{"formula": "OH adsorbed on the (111) surface of Ir precovered with 2.5 Me-amd per nm²", "case": "1.61 nm² cell, Me-amd: N,N'-dimethylacetamidinate", "xc": "rev-vdW-DF2", "minimum adsorbate–surface O–Ir distance [Å]": 2.03, "O-H bond length of the adsorbed species [Å]": 0.98}